Simulation summary

With r2SCAN+rVV10, we obtain for wolframite indium tantalate an isotropic shear modulus of 76.7 GPa, an isotropic Young's modulus of 203 GPa, an isotropic Poisson's ratio of 0.325, an elastic constant C11 of 278 GPa, an elastic constant C12 of 163 GPa and an elastic constant C13 of 161 GPa. With PBE0, we obtain for tremolite Ca₂Mg₅Si₈O₂₄H₂ an energy of formation of -2.88 eV/atom. Experimentally, it has a formation enthalpy of -12302 kJ/mol (tremolite, 298 K, mostly phase equilibria). With revPBE, we obtain for IrO2 (P42/mnm) an energy of formation of -0.63 eV/atom. As measured, IrO2 (P42/mnm) has a formation enthalpy of -58 kcal/mol, or -0.838 eV/atom (298 K). With r2SCAN+D3, we obtain for monazite lanthanum phosphate an electronic permittivity of 3.36.